Simulation summary

According to r2SCAN, orthorhombic cadmium tin zinc telluride (CdSnZn2Te4) (Ama2) (remark: doubtful: it includes the strain energy of another functional's geometry) has an E_form of -0.36 eV atom⁻¹.
At the PBEsol level, rhombohedral CdGaSbS (R3m) shows a volume of 26.7 Å^3/atom.